DFT results

| Formula | Case | Method | Remark | Segregation energy from an interstitial site in bulk Si (negative if bound) (most stable site) [eV] |
|---|---|---|---|---|
| interstitial Cu at the Σ5 (310)[001] symmetric tilt grain boundary in diamond-cubic Si | charge state +1, one solute atom per 0.94 nm² | r²SCAN | not checked against measurements; no finite-size charge correction | -0.39 |